Simulation summary

At the rev-vdW-DF2 level, the Al(N(CH$_3$)$_2$)(C$_2$H$_5$) adsorbate on a γ-TiAl(110) slab with a terminating Al layer shows an intra-adsorbate C–N bond length of 1.48 Å.